Computed values

Q: What does rev-vdW-DF2 give for SiI2N(CH3)2* on Si-terminated t-WSi2(112)?
A: The net Bader charge on the adsorbate is -0.48 e, the work function change on adsorption (one adsorbate per 1.24 nm²) is -0.58 eV and the highest harmonic wavenumber of the adsorbate is 3048 cm-1.

Task: estimate the r2SCAN+rVV10//rev-vdW-DF2 result for the loss of one H atom from adsorbed CH3CH2CH2 to the Al/Co-terminated CoAl(110) surface, leaving CH3CHCH2* and H* (remark: the same calculation in rev-vdW-DF2 missed its lab check; the slab's lower magnetic state isn't used).
Answer: activation barrier from the adsorbed reactant 0.06 eV

Q: What does GGA-PBEsol give for the band of the rock of GeH3 bonded to Ge (2 modes per cell) at the reacting site before the step GeH3* → GeH* + H2(g) (at two bonded surface atoms (Ge-GeH3 and Ge-H)) on Si(110) covered with hydrogen except at the reacting site (cell area 1.3 nm²) (remark: not checked against measurements; rough, from few k-points)?
A: The infrared intensity (per cell, summed over both in-plane directions) is 0.5 km/mol.

Q: What does optB88-vdW//rev-vdW-DF2 give for CpH adsorbed on Ni-terminated δ-Ni2Si(100) (axes b < a < c) (remark: the same calculation in rev-vdW-DF2 missed its lab check)?
A: The adsorption energy (negative if bound) is -2.06 eV and the formation energy (against CH4(g) and H2(g)) is 3.91 eV.

Task: estimate the r²SCAN result for calcium and silicon co-doped GaN, hexagonal BN-like polymorph with planarity enforced, 25% and 25% of cation sites respectively (fully relaxed Ga24Ca12Si12N48 supercell, one special quasi-random structure) (remark: not checked against measurements).
Answer: lattice constant a 3.392 Å and lattice constant c 4.925 Å

Task: estimate the r²SCAN result for the (O_i–F_C) defect complex in 4H-SiC (4H polytype, charge +1, on the C site with 4 Si at 1.89 Å, atom: O with 2 Si at 1.64 Å and 1 F at 2.07 Å, part of the defect).
Answer: Bader charge of O (ground state) -1.65 e

Q: What does B3LYP-D4/C-PCM with 12 explicit outer waters give for aqueous [Fe(CN)4(H2O)2]²⁻ (octahedral, singlet, ligand bound by 4 C; ligand, in any protonation state: cyanide) (remark: a species may have a lower form)?
A: The mean bond length from Fe to the ligand's C is 1.918 Å, the mean bond length from Fe to water is 2.117 Å, the number of hydrogen bonds donated to the outer waters is 4 and the number of hydrogen bonds accepted from the outer waters is 10.

Task: estimate the a collision-limit estimate on PBE0-D3(BJ) with Lindemann falloff result for the gas-phase reaction Al(Me-amd)Cl2 → AlCl2 + Me-amd (Me-amd: N,N'-dimethylacetamidinate) (remark: not checked against measurements).
Answer: log10 of an upper bound on the rate constant in s⁻¹ (300 °C, in 100 Pa of N2) -25.6

Q: What does r2SCAN + Landauer transport give for W at the Σ3(110) twist GB in bcc Mo (occupying Mo lattice sites, 1.19 solutes per nm²) (remark: this method missed its lab check on pure metals' clean boundaries; the solute hardly binds there; the solute's site lies off the boundary plane; may not be converged)?
A: The specific resistance added to the clean boundary's is 0.008 fΩ m², the specific resistance is 0.768 fΩ m², the mean electron reflection probability is 47.0 % and the Landauer conductance per area is 0.6128 ×10¹⁵ S/m².

Task: estimate the HSE06 + Boltzmann transport with a constant mean free path result for BaAg2As2 (I4/mmm, #139) (r2SCAN-relaxed structure) (remark: not checked against measurements).
Answer: transverse orbital magnetoresistance Δρ/ρ (averaged over three axes, with field times mean free path at 100 T nm) 2.1 %, transverse orbital magnetoresistance Δρ/ρ (averaged over three axes, with field times mean free path at 1000 T nm) 81 %, longitudinal orbital magnetoresistance Δρ/ρ (averaged over three axes, with field times mean free path at 100 T nm) 0.39 % and longitudinal orbital magnetoresistance Δρ/ρ (averaged over three axes, with field times mean free path at 1000 T nm) 6.5 %

Task: estimate the ωB97X-D3(BJ) result for the gas-phase oxidative addition Ru(Me-amd)2(CO) + SiH4 → RuH(Me-amd)2(SiH3)(CO) (Me-amd: N,N'-dimethylacetamidinate) (remark: a species has a lower, rearranged form; the bond is only partly broken in the product).
Answer: Hirshfeld charge on the Ru in the product 0.39 e

Task: estimate the ωB97M-V//ωB97X-D3(BJ) result for F atom loss from gas-phase PtOF⁻ to give PtO⁻ (remark: not checked against measurements; unsure, as CCSD(T) disagrees).
Answer: dissociation energy at 0 K 5.41 eV

Task: estimate the r²SCAN result for an O atom (bonded to 1 In, 2 Ga and 1 Zn; 3.55 Å from the defect) at interstitial H (charge -1; as H on metal; nearest metals In at 1.8 Å, In at 2.8 Å, Zn at 3.1 Å, Ga at 3.1 Å and Zn at 3.3 Å) in amorphous InGaZnO4 generated with a cooling rate of 270 K/ps (remark: such values missed their lab check; a learned potential made the glass; usually not the lowest form at this charge).
Answer: quadrupole coupling C_Q of ¹⁷O -3.21 MHz and field-gradient asymmetry η 0.61

Task: estimate the rev-vdW-DF2//r2SCAN+rVV10 result for NH3 adsorbed on bare monoclinic HfO2(-111) (coverage 0.76 per nm², intact).
Answer: adsorption energy (negative if bound) -1.29 eV

Task: estimate the r2SCAN+rVV10//rev-vdW-DF2 result for the transfer of one hydrogen atom from CCHCHCHC* to the surface, leaving CCHCHCC*, on O-modified NiAl(110) (Al/Ni-terminated, 8.5 preadsorbed O/nm²) (surface cell area 0.94 nm²) (remark: the same calculation in rev-vdW-DF2 missed its lab check on clean surfaces' barriers; the surface itself rearranges; the layer rearranges into a higher form than its reference, and a lower one may exist).
Answer: energy of the transition state less that on the clean surface, both relative to the gas 1.19 eV

Q: What does RPA+rSE@PBEsol//r2SCAN+rVV10 give for AlMe3 adsorbed on β-Si3N4(10-10) with 4.5 NH2 and 4.5 NH per nm² (coverage 0.76 per nm², intact) (remark: not checked against measurements; counts from the monomer, though the vapour can be largely dimers)?
A: The adsorption energy (negative if bound) is -1.53 eV.

Task: estimate the PBEsol ΔSCF on r2SCAN+rVV10 geometries result for a surface Ge atom (bonded to Cl and 3 Si; 2.1 Å below the surface's top heavy atom) of Cl/Si0.5Ge0.5(100)-(2×1) with two Cl per dimer, one on each atom (remark: one random arrangement of the alloy; a 3p hole stands in for the 3d one).
Answer: core-level Ge 3d5/2 binding energy (from the vacuum level, calibrated to one measured line) 35.46 eV and core-level Ge 3d5/2 binding-energy shift (relative to the substrate's own line) 0.50 eV

Task: estimate the a collision-limit estimate on ωB97M-V//PBE0-D3(BJ) result for the gas-phase reaction CoBr2 → CoBr + Br (remark: not checked against measurements; unsure, as CCSD(T) disagrees).
Answer: log10 of an upper bound on the high-pressure rate constant in s⁻¹ (200 °C) -21.0, log10 of an upper bound on the high-pressure rate constant in s⁻¹ (300 °C) -14.5 and log10 of an upper bound on the high-pressure rate constant in s⁻¹ (400 °C) -9.9

Q: What does r²SCAN give for an O atom (bonded to 4 In; 3.48 Å from the defect) at interstitial H (charge -1; as a hydroxyl; nearest metals In at 2.6 Å, In at 2.6 Å, In at 2.6 Å, In at 2.7 Å and In at 3.4 Å) in amorphous In-Ga-Zn-O (In:Ga:Zn = 10:1:1) (remark: not checked against measurements; a learned potential made the glass; it may ionize in a larger cell; metals trap two of the electrons, and in HSE06 such forms are almost never as stable as charge +1; without the cell's charged background, about 0.2 eV higher per unit of positive charge; with the core hole its sign may differ)?
A: The initial-state O 1s binding-energy shift (relative to its element's mean in the defect-free film) is -0.29 eV and the initial-state O 1s binding-energy shift (relative to the same atom without the defect) is -0.06 eV.

Task: estimate the r²SCAN result for wurtzite AlN with Ca on 16.7% of the cation sites and Ti on 16.7% of the cation sites ((0001) film at +1% biaxial strain, one quasi-random Al32Ca8Ti8N48 cell) (remark: not checked against measurements).
Answer: longitudinal sound speed along c at open circuit 8.67 km/s

Q: What does harmonic transition-state theory on RPBE//rev-vdW-DF2 give for the reaction O2* → 2 O* on Ru(0001) precovered with 2.0 tmm per nm² (1.02 nm² cell, tmm: trimethylenemethane) (remark: an adsorbed state may be short-lived; it may split as it lands; no saddle, as the path falls straight to the products)?
A: The log10 of the forward rate constant in s⁻¹ (200 °C) is 12.9, the log10 of the forward rate constant in s⁻¹ (300 °C) is 12.8 and the log10 of the forward rate constant in s⁻¹ (400 °C) is 12.8.

Q: What does rev-vdW-DF2 give for Al(N(CH3)2)Cl2 adsorbed on Al-terminated θ-CuAl2(001)?
A: The shortest bond from adsorbate Al to surface Al is 2.59 Å, the shortest bond from adsorbate N to surface Al is 2.01 Å, the shortest bond from adsorbate Cl to surface Al is 2.48 Å, the Al-N bond length within the adsorbate is 1.96 Å, the C-N bond length within the adsorbate is 1.49 Å and the longest Al-Cl bond length within the adsorbate is 2.26 Å.

Task: estimate the scalar-relativistic CCSD(T) result for the gallium–osmium neutral-atom pair in isolation (spin treatment: unrestricted, state: lowest found) (remark: less sure, as one determinant describes the pair poorly; unlike r2SCAN's).
Answer: net number of unpaired spins (1.4 Å apart) 1

Q: What does scalar-relativistic r2SCAN give for the barium–osmium neutral-atom pair in isolation (lowest-lying state found, rV(r)/(Z_1Z_2) in atomic units) (remark: not checked against measurements)?
A: The screening function (0.9 Å apart) is 0.00762, the screening function (1 Å apart) is 0.00529 and the screening function (1.1 Å apart) is 0.00363.

Task: estimate the r2SCAN+rVV10 result for MeCHO adsorbed on amorphous Si2N2O with 1.7 NH2, 3.4 OH and 3.4 NH per nm² (intact molecule, surface coverage 0.85 nm^-2) (remark: not checked against measurements; one small patch, and a learned potential made the glass; the surface is metastable, as it has a lower form; at best metastable, as a reacted form is lower in r2SCAN+rVV10).
Answer: adsorption energy (negative if bound) -1.25 eV

Q: What does r2SCAN+rVV10 on rescaled r2SCAN geometries give for interstitial O in Ti5Si3 (P63/mcm) (under 1 bar each of H2O and H2, if no compound forms) (remark: not checked against measurements; beyond the dilute limit, so only a formal value)?
A: The log10 of the solubility in O atoms per host atom (100 °C) is 45.6, the log10 of the solubility in O atoms per host atom (400 °C) is 24.0 and the log10 of the solubility in O atoms per host atom (800 °C) is 14.2.

Q: What does ωB97M-V//ωB97X-D3(BJ) give for the gas-phase protolysis Ir(acac)(CO)2 + HN(CH3)2 → Ir(N(CH3)2)(CO)2 + Hacac (Hacac: acetylacetone (enol), acac: acetylacetonate)?
A: The Eckart tunneling factor at the highest transition state (100 °C) is 1, the Eckart tunneling factor at the highest transition state (200 °C) is 1, the Eckart tunneling factor at the highest transition state (300 °C) is 1 and the Eckart tunneling factor at the highest transition state (400 °C) is 1.

Task: estimate the PBE0-D3(BJ)//ωB97X-D3(BJ) result for the gas-phase dissociative ionization e⁻ + GeCl2(OMe) → GeCl(OMe)⁺ + Cl + 2 e⁻ (remark: not checked against measurements).
Answer: thermochemical threshold energy at 0 K 11.48 eV

Task: estimate the ωB97X-D3(BJ) result for gaseous RuMe(CO) (name: carbonyl(methyl)ruthenium).
Answer: Hirshfeld charge on the Ru atom 0.34 e, Hirshfeld charge on the methyl ligand -0.18 e, Hirshfeld charge on the carbonyl ligand -0.16 e, Hirshfeld spin population on the Ru atom 1.00, Hirshfeld spin population on the methyl ligand 0.00 and Hirshfeld spin population on the carbonyl ligand 0.00

Q: What does r2SCAN+rVV10 give for a freestanding Hf0.5Zr0.5O2 membrane with (011) faces and 8 cation layers, derived from the polar oIII polymorph (Pca2_1) (c-axis polarization, alternating hafnium and zirconium planes, HCl uptake of 3 per 37 Å² per side) (remark: not checked against measurements; includes the effect of the field from its faces' net charge; it may have no barrier to the lower form; rough, as the bare film leaves this phase; only metastable)?
A: The energy change from the bare film (per HCl taken up, negative if favorable) is -1.223 eV.

Q: What does HSE06 on r2SCAN+rVV10 geometries give for aluminum- and titanium-doped Pca2_1 HfO2 with the two dopants on 12.5% and 6.25% of the cation sites respectively and 3.12% of the O sites vacant for charge compensation (cell relaxed to zero stress, single Hf26Al4Ti2O62 SQS, lowest-energy polarization inversion path found with no imposed uniformity, 32 f.u.) (remark: the polar phase is strongly distorted)?
A: The theoretical band gap (at the transition state) is 4.84 eV.

Task: estimate the PBE0-D3(BJ) result for the gas-phase reaction Ta(NtBu)(NEt2)3 + NH3 → Ta(NtBu)(NH2)(NEt2)2 + HNEt2.
Answer: magnitude of the transition state's imaginary frequency 1287 cm-1, N-H distance in the transition state (breaking bond) 1.281 Å, Ta-N distance in the transition state (breaking bond) 2.290 Å, N-H distance in the transition state (forming bond) 1.305 Å and Ta-N distance in the transition state (forming bond) 2.268 Å